Calculations on the Ta-Nb-Ru compound TaNbRu [Fmm2] with r2SCAN+D3(BJ)-ATM+SOC yield a Ta₂Ru–Nb₂Ru mixing energy (I4/mmm endmembers as reference) of 0.117 meV per atom.